First-principles data

Task: estimate the r2SCAN meta-GGA result for a V_Cd center in zinc-blende CdTe (M_tot = 1 μ_B at q = -1, M_tot = 0 μ_B at q = -2) (remark: one charge is never the lowest (negative U); such energies were too low in their lab check).
Answer: vertical emission energy if radiative (electron capture at charge -1) 0.77 eV, vertical photoionization energy (electron release from charge -2) 0.92 eV, vertical emission energy if radiative (hole capture at charge -2) 0.26 eV and vertical photoionization energy (hole release from charge -1) 0.40 eV

Task: estimate the DFT (PBEsol) result for o-ZrO2 (Pca2₁, polar) with 1.56% of O sites vacant and uncompensated ((111) film at -2% biaxial strain, Zr32O63 cell, lowest unconstrained path found for polarization reversal in 32 formula units) (remark: not checked against measurements; a path that begins at a vacancy wasn't tried).
Answer: switching barrier 23.5 meV per formula unit

Q: What does r2SCAN meta-GGA give for a Si dangling bond (backed by two Si and one O) near the interface of HfSiO4 on Si(001) (0.7 Å into the Si from interface 1, the upper (001) face of Si against HfSiO4, total charge 0, reaction: Si-H + H′2 → Si-H′ + HH′) (remark: one path at one site in one model; the products have a lower arrangement; the same calculation in HSE06 missed its lab check)?
A: The energy of the final state relative to the neutral passivated site alone and H2 in the gas is 0.37 eV.

Q: What does PBEsol on HSE06 geometries give for the Sc_Hf–V_O center in HfO4Zr (Pc) (polar orthorhombic phase, Hf and Zr in alternate (001) planes, charge 0, spin 1/2, on the O site with 2 Hf and 1 Zr at a mean 2.11 Å, about C1 symmetry, nucleus: O with 2 Hf at 2.02 to 2.20 Å and 1 Zr at 2.15 Å, 4.06 Å from the atom with the most spin)?
A: The isotropic ¹⁷O hyperfine coupling a is -6.26 MHz, the axial ¹⁷O hyperfine coupling b (A∥ = a + 2b) is -1.65 MHz, the quadrupole coupling eQVzz/h of ¹⁷O is 1.45 MHz and the net spin on the atom (in its Voronoi cell) is 0.035 electrons.

Q: What does CCSD(T)//ωB97X-D3(BJ) give for the gas-phase dissociative ionization e⁻ + Co(CO)(NO)(NCMe) → Co(CO)(NCMe) + NO⁺ + 2 e⁻ (NCMe: acetonitrile) (remark: not checked against measurements; some of this molecule's thresholds have a large triples correction; spin-contaminated)?
A: The thermochemical threshold energy at 0 K is 10.84 eV.

Q: What does HSE06 hybrid DFT give for a Li_In center in Al7InN8 (Cm) (chemically ordered alloy) (remark: a charge may not be stable; a further charge may be stable)?
A: The highest stable charge is 4 e.

Q: What does r2SCAN+rVV10 give for antipolar orthorhombic Pbca HfO2 with a gadolinium cation fraction of 12.5% and a compensating oxygen-vacancy concentration of 3.12% of O sites (in-plane lattice fixed to the polar phase's (111) plane at -2% biaxial strain, most stable orientation of this phase, one Hf28Gd4O62 special quasirandom structure)?
A: The volume per cation site is 33.31 Å³ and the mean in-plane stress (positive if tensile) is -6.6 GPa.

Q: What does DFT (PBEsol) give for a random distribution of Pt on the Rh sublattice of Rh (Fm-3m) (N_defects/N_sites = 5.8/100)?
A: The density of states at the Fermi level is 1.2 states/(eV atom).

Q: What does r2SCAN meta-GGA give for H_i close to the Si(111)–SiO2 boundary (on the a-SiO2 side, 2.0 Å from interface 1, bonds: 1 O at charge +1, 1 Si at charge -1) (remark: one site in one model; its rebonding leaves an atom further out short of a bond; the defect moves or rebonds away from this site; its depth differs with its charge; the same calculation in HSE06 missed its lab check)?
A: The transition level above valence band of Si (0/-1) is 0.75 eV.

Q: What does LAK on r2SCAN geometries give for an O atom (bonded to 2 Ga and 1 Zn; 2.57 Å from the defect) at interstitial H (charge -1; as a hydroxyl; nearest metals Zn at 2.4 Å, In at 2.6 Å, Ga at 2.6 Å, Ga at 2.6 Å and Zn at 2.7 Å) in a-InGaZnO (In:Ga:Zn = 1:3:6) (remark: such values missed their lab check; a learned potential made the glass; metals trap two of the electrons, and in HSE06 such forms are almost never as stable as charge +1)?
A: The quadrupole coupling C_Q of ¹⁷O is 4.75 MHz.

Q: What does r2SCAN meta-GGA give for a Zn atom (neighbours O at 1.97, 1.99 and 2.00 Å; H at 1.58 Å; nearest metal Zn at 2.91 Å; 1.58 Å from the defect) at an O vacancy holding one H (charge -1; as H on metal; the missing O was bonded to 1 In, 1 Ga and 2 Zn; nearest metals In at 1.7 Å, Zn at 2.1 Å, Zn at 2.2 Å, Ga at 2.6 Å and Ga at 3.5 Å) in a-InGaZnO (In:Ga:Zn = 1:1:2) (remark: not checked against measurements; a learned potential made the glass; metals trap two of the electrons, and in HSE06 such forms are almost never as stable as charge +1; without the cell's charged background, about 0.2 eV higher per unit of positive charge; with the core hole its sign may differ)?
A: The initial-state Zn 1s binding-energy shift (relative to its element's mean in the defect-free film) is 0.85 eV and the initial-state Zn 1s binding-energy shift (relative to the same atom without the defect) is 0.64 eV.

Q: What does rev-vdW-DF2 give for a parallel two-layer stack with GaS (AbbA) below and MgCl2 (BcA) above (stacking notation starts at the bottom, capitals mark anions, common in-plane lattice imposed on the layers) (remark: not checked against measurements)?
A: The interlayer spacing between the facing atomic planes is 3.148 Å, the electrostatic potential step (vacuum above minus below) is 106.4 mV, the interlayer shear mode of rigid layers is 17.7 cm-1 and the interlayer breathing mode of rigid layers is 37.5 cm-1.

Task: estimate the r2SCAN meta-GGA result for vanadium substituting for Ga in zinc-blende GaP (F-43m) (M_tot = 2 μ_B at q = 0, M_tot = 3 μ_B at q = -1) (remark: such barriers missed their lab check, and real ones can be far lower).
Answer: Marcus capture barrier (electron capture at charge 0) 0.08 eV and Marcus capture barrier (hole capture at charge -1) 2.42 eV

Task: estimate the r2SCAN with half a core hole result for the mean spectrum of 8 random O atoms in amorphous indium zinc oxide with an atomic In:Zn ratio of 5:1 (no defects, quench #6, broadening = 1 eV, energy calibrated to expt. ZnO peak) (remark: not checked against measurements; a learned potential made the glass).
Answer: peak cross-section of the O K-edge absorption (1st of 2 peaks) 1.12 Mb and peak cross-section of the O K-edge absorption (2nd of 2 peaks) 0.87 Mb

Task: estimate the TASK on r2SCAN geometries result for InGaZnO4 (R3m) with Ti on 4% of the Zn sites (4.9×10²⁰ cm⁻³) (crystal with Ga and Zn in separate layers, periodic array of neutral dopants, at the undoped r2SCAN lattice, no spin-orbit coupling) (remark: not checked against measurements).
Answer: mean energy of the second-lowest Ti d level in the conduction band (above the valence band edge) 5.01 eV, bottom of the second-lowest Ti d level in the conduction band (above the valence band edge) 4.88 eV, top of the second-lowest Ti d level in the conduction band (above the valence band edge) 5.10 eV, filling of the second-lowest Ti d level in the conduction band 0.0 % and share on Ti of the second-lowest Ti d level in the conduction band 57 %

Q: What does harmonic transition-state theory on RPBE//rev-vdW-DF2 give for the surface step MoOCl4* + H* → MoOCl3* + HCl* on an Mo(321) slab carrying 10.8 preadsorbed H atoms per nm² (periodic surface cell of 1.11 square nanometres) (remark: it may split as it lands; close to its periodic image, so may depend on the cell's size; the path's real top is probably higher; only an estimate, as no saddle converged; may be too fast, as any rise to the separated fragments isn't counted; further bonds break past the saddle)?
A: The log10 of the forward rate constant in s⁻¹ (200 °C, per site at unit coverages) is 4.7, the log10 of the forward rate constant in s⁻¹ (300 °C, per site at unit coverages) is 6.4 and the log10 of the forward rate constant in s⁻¹ (400 °C, per site at unit coverages) is 7.6.

Task: estimate the r2SCAN+rVV10//rev-vdW-DF2 result for CH3CH(CH3)NCCH2 adsorbed on the NiSi (010) facet terminated by nickel and silicon (b axis shortest, c axis longest) (remark: the same calculation in rev-vdW-DF2 missed its lab check).
Answer: adsorption energy (negative if bound) -3.32 eV and formation energy (against CH4(g), NH3(g) and H2(g)) 3.58 eV

Q: What does rev-vdW-DF2 on r2SCAN+rVV10 geometries give for Zn single atom + V_S(top) in free-standing 1T-TiS2 monolayer (remark: not checked against measurements; assumes that the spin changes freely)?
A: The barrier to pass through the sheet from where it lands (from above) is 1.84 eV and the barrier to pass through the sheet from where it lands (from below) is 1.28 eV.

Q: What does PBEsol ΔSCF on r2SCAN+rVV10 geometries give for an In atom (in C2H6In; bonded to 2 C, and to 4 W of the surface) of the adsorbed product of the step InMe3 → InMe2* + Me* on clean W(110) surface (θ = 0.88 nm⁻²) (remark: its lab check passed, but had no case like this; its calibration, in a metal, may not carry over; the product may have lower forms)?
A: The core-level In 3d5/2 binding energy (from the Fermi level, calibrated to one measured line) is 443.50 eV.

Task: estimate the r2SCAN on r2SCAN+rVV10 geometries result for reacted Hf(NEt2)4 (turned into C16H41HfN4 (with H from the slab, with no bond to the surface)) on Ru(0001) with 1 ML of H in fcc sites (θ = 0.63 nm⁻²) (remark: other products may be lower).
Answer: work function with the adsorbate 3.00 eV

Task: estimate the transition-state theory on PBEsol result for a single Os adatom on Cu(110) (remark: the same calculation in r2SCAN+rVV10 missed its lab check on barriers; the adatom is metastable, as it's lower once it enters or rearranges the surface; the prefactor is assumed, and may be tenfold off).
Answer: rate per path of exchange with a surface atom (25 °C) 4.7e+08 s⁻¹, rate per path of exchange with a surface atom (100 °C) 3.9e+09 s⁻¹, rate per path of exchange with a surface atom (250 °C) 4.9e+10 s⁻¹ and rate per path of exchange with a surface atom (400 °C) 2.1e+11 s⁻¹

Task: estimate the transition-state theory on r2SCAN+rVV10 result for the reaction Al-O + NH3 → Al-NH2 + H-O of one molecule with one Al-O bond in amorphous Al2SiO5 network (one site selected for a low-lying transition state and product, d(Al–O) = 1.72 Å, ∠Al–O–Al = 169°, attacked Al with 4 O neighbors, leaving O with 2 Al) (remark: not checked against measurements; a learned potential made the glass; other bonds change too; may be several orders of magnitude too high; the search is unsure in glasses with a metal; the attacked bond doesn't fully break; no tunnelling or back reaction).
Answer: log10 of the rate per bond in s⁻¹ (in equilibrium with the gas at 1 bar, 25 °C) -9.9

Task: estimate the r2SCAN+rVV10 result for a ferroelectric Pca2_1 Hf0.5Zr0.5O2(001) film sandwiched between Mo(110) electrodes under short-circuit conditions (8 cation planes thick, ordered alloy, bcc Mo strained to fit the film, abrupt single-domain model, polarization counted from cubic fluorite, with Mg in place of all the outermost cations and 1 O removed for each outermost cation at its top interface, polarized away from the top interface, planes counted from the interface that the polarization points away from) (remark: not checked against measurements; the film became distorted at an interface).
Answer: density of states at the Fermi level in cation plane 7 0.0076 per eV per cation and density of states at the Fermi level in cation plane 8 0.17 per eV per cation

Task: estimate the PBEsol on HSE06 geometries result for an O vacancy (charge 0; 4.3 Å into the amorphous SiO2 from the interface at the C face (000-1) of 4H-SiC; nearest its centre are Si at 1.3 Å, Si at 1.3 Å and O at 2.3 Å) in a stack of SiO2 on the polar faces of 4H-SiC (remark: atoms' shifts narrowly missed their lab check; one small model of the interface).
Answer: initial-state O 1s binding-energy shift caused by the defect (mean over 2 atoms 2.6 Å from the defect's centre, the lower in value of 2 sorts there) -0.07 eV, initial-state O 1s binding-energy shift caused by the defect (one atom 2.6 Å from the defect's centre, the higher in value of 2 sorts there) 0.23 eV, initial-state O 1s binding-energy shift caused by the defect (one atom 3.2 Å from the defect's centre) 0.07 eV, initial-state Si 2p binding-energy shift caused by the defect (mean over 2 atoms 3.5 Å from the defect's centre, the lower in value of 2 sorts there) -0.03 eV, initial-state Si 2p binding-energy shift caused by the defect (one atom 3.5 Å from the defect's centre, the higher in value of 2 sorts there) 0.09 eV and initial-state O 1s binding-energy shift caused by the defect (one atom 3.7 Å from the defect's centre) -0.11 eV